Calculated properties

1. F-43m GaSb host with silicon incorporated at 3.12% of the antimony lattice positions (5.5×10²⁰ cm⁻³), periodic array of neutral dopants, at the undoped r2SCAN+rVV10 lattice: r²SCAN (remark: the same calculation in HSE06 missed its lab check) SOC-induced change in optical effective mass (undoped host, rigid bands, same hole concentration) 27 %
2. reaction Ni(iPr-dad)2* → Ni(iPr-dad)* + iPr-dad* on Al-terminated Ni2Al3(10-11), iPr-dad: 1,4-diisopropyl-1,4-diazabutadiene: optB88-vdW//rev-vdW-DF2 (remark: the same calculation in rev-vdW-DF2 missed its lab check; the path may rise further; only an estimate, as no saddle converged) E_a from the adsorbed reactant 1.10 eV, apparent activation barrier, referenced to the gas-phase reactant -1.67 eV